First-principles data

* ZnEt2 adsorbed on hydroxylated bixbyite Y2O3(111), with 3.1 bridging OH per nm², 0.52 intact molecules per nm²: ωB97M-V//r2SCAN+rVV10 (remark: not checked against measurements) electronic adsorption energy ΔE$_{ads}$, exothermic negative -1.44 eV
* clean Si(001)-2×1, with one Sb atom just under the site, reaction SiH3CH3(g) → SiH2CH3* + H* (dissociative adsorption) at the two atoms of one dimer (bare Si and bare Si), 2.36 nm² cell: r2SCAN+rVV10 (remark: this method missed its lab check on barriers) E$_{a}$ from the adsorbed state 0.34 eV, transition state energy with respect to the isolated reactants -0.25 eV, reverse activation energy 1.94 eV
* polar orthorhombic (Pca21) Hf0.5Zr0.5O2 with Y on 6.25% of the cation sites and compensating vacancies on 1.56% of the O sites, (001) film at -1% biaxial strain, one quasi-random Hf15Zr15Y2O63 cell, single domain, axis 1 the long one and 3 along the polarization as counted from fluorite: LDA (remark: not checked against measurements) piezoelectric coefficient e$_{33}$ -1.28 C m⁻², piezoelectric coefficient e$_{31}$ -0.56 C m⁻², piezoelectric coefficient e$_{32}$ -1.50 C m⁻², piezoelectric coefficient e$_{15}$ 0.00 C m⁻², piezoelectric coefficient e$_{24}$ 0.80 C m⁻²
* wurtzite GaN with 16.7% B on the cation sublattice, (0001) layer biaxially strained by 0%, one Ga$_{40}$B$_{8}$N$_{48}$ quasirandom cell, no configurational averaging: r2SCAN+rVV10 (remark: not checked against measurements) static relative permittivity ε$_{r}$ normal to c at constant strain 9.95, static dielectric constant along c at fixed strain 11.84